Simulation summary

Ta2CP [P6_3/mmc]
functional: DFT (r2SCAN)
volume per atom: 13 Å³ per atom

Be2GeSiP4 [I-4]
functional: DFT (r2SCAN)
volume per atom: 17 Å³ per atom